Calculated properties

compound, symmetry, case, method, result
linzhiite (iron disilicide), -, +1% uniaxial strain along [001], vdW-DF3-opt1, minimum optical phonon frequency ω_min at the Γ point (imaginary modes negative) 223.0 cm^-1
V3Cr2W7, #71, +2.4% biaxial strain in the (100) plane, DFT (r2SCAN), minimum optical phonon frequency ω_min at the Γ point (imaginary modes negative) 113.0 cm^-1
Mo2S2SeTe, Cm, -, rVV10, minimum optical phonon frequency ω_min at the Γ point (imaginary modes negative) 102.8 cm^-1
SrLaPt2Zn2, #164, -, hybrid DFT (HSE06), minimum optical phonon frequency ω_min at the Γ point (imaginary modes negative) 54.07 cm^-1
calcium pyrovanadate, #2, +3% uniaxial strain along [010], DFT (r2SCAN), "minimum optical phonon frequency ω_min at the Γ point (imaginary modes negative) 70.12 cm^-1; one-third of the trace of the high-frequency dielectric tensor 3.732; n_avg (long-wavelength limit, mean over directions) 1.932"
NaLiMgTe2, #156, -, vdW-DF2, minimum optical phonon frequency ω_min at the Γ point (imaginary modes negative) 58.60 cm^-1
titanite-type CaSi2O5, #15, -, r2SCAN+D3(BJ)-ATM, "minimum optical phonon frequency ω_min at the Γ point (imaginary modes negative) 114.5 cm^-1; one-third of the trace of the high-frequency dielectric tensor 3.097; n_avg (long-wavelength limit, mean over directions) 1.760"
PbMg4SeTe4, #139, -, DFT (r2SCAN), minimum optical phonon frequency ω_min at the Γ point (imaginary modes negative) 33.42 cm^-1